Formula & System & Theory & Remark & Shortest bond length Hf-O [Å] & Longest bond length Hf-O [Å] & Bond length Hf-N [Å] & Bond length Hf-O (to the adsorbate) [Å] \\
\hline
aminated monoclinic HfO2(001), with 3.8 bridging NH2 and 3.8 bridging OH per nm² & surface Hf atom (bonded to 5 O and N, and to O of the adsorbate; 1.3 Å below the adsorbate-free surface's top heavy atom) beside intact adsorbed acetic acid, coverage 0.95 per nm² & r2SCAN+rVV10 & the surface is metastable, as it has a lower form; at best metastable, as a reacted form is lower; a bond of the surface opens & 2.01 & 2.22 & 2.48 & 2.13 \\